DFT results

Within r²SCAN shifted to the HSE06 gap, tetragonal AgLiKPS4 in I-4, no. 82 is found to have a n∞ of 2.15, an ion-clamped dielectric constant of 4.61, a n at 589 nm of 2.23, a long-wavelength refractive-index anisotropy of 0.072, a refractive-index anisotropy at 589 nm of 0.079 and an Abbe coefficient of 19.

monoclinic Li2B2O8H4 in P21/c, no. 14 was studied in r²SCAN+rVV10 shifted to the HSE06 gap, where its n∞ equals 1.54, its ion-clamped dielectric constant equals 2.38, its n at 589 nm equals 1.55, its long-wavelength refractive-index anisotropy equals 0.122, its refractive-index anisotropy at 589 nm equals 0.128 and its Abbe coefficient equals 78.

Within r²SCAN shifted to the HSE06 gap, monoclinic AlScCaSiO6 in P21/c, no. 14 is found to have a n∞ of 1.72, an ion-clamped dielectric constant of 2.97, a n at 589 nm of 1.74, a long-wavelength refractive-index anisotropy of 0.013, a refractive-index anisotropy at 589 nm of 0.013 and an Abbe coefficient of 60.

triclinic C10H5IO3 in P-1, no. 2 was studied in r²SCAN+rVV10 shifted to the HSE06 gap, where its n∞ equals 1.96, its ion-clamped dielectric constant equals 3.82, its n at 589 nm equals 2.06, its long-wavelength refractive-index anisotropy equals 0.574, its refractive-index anisotropy at 589 nm equals 0.699 and its Abbe coefficient equals 10.

triclinic RuBaO4Cl in P-1, no. 2 was studied in r²SCAN shifted to the HSE06 gap, where its n∞ equals 1.99, its ion-clamped dielectric constant equals 3.97, its n at 589 nm equals 1.84, its long-wavelength refractive-index anisotropy equals 0.128, its refractive-index anisotropy at 589 nm equals 0.388 and its photon energy hν at the 1 per micron onset of direct absorption equals 1.62 eV.

MnTa2(P2O7)3 in P21/c was studied in r²SCAN+U shifted to the HSE06 gap, where its n∞ equals 1.71, its ion-clamped dielectric constant equals 2.93, its n at 589 nm equals 1.75, its long-wavelength refractive-index anisotropy equals 0.036, its refractive-index anisotropy at 589 nm equals 0.045 and its Abbe coefficient equals 20.

triclinic Mn3(PO4)2 (trimanganese bis(orthophosphate)) in P-1, no. 2 was studied in r²SCAN+U shifted to the HSE06 gap, where its n∞ equals 1.70, its ion-clamped dielectric constant equals 2.89, its n at 589 nm equals 1.72, its long-wavelength refractive-index anisotropy equals 0.034, its refractive-index anisotropy at 589 nm equals 0.036 and its Abbe coefficient equals 57.

triclinic C9H14N2O2 in P-1, no. 2 was studied in r²SCAN+rVV10 shifted to the HSE06 gap, where its n∞ equals 1.63, its ion-clamped dielectric constant equals 2.64, its n at 589 nm equals 1.64, its long-wavelength refractive-index anisotropy equals 0.097, its refractive-index anisotropy at 589 nm equals 0.106 and its Abbe coefficient equals 57.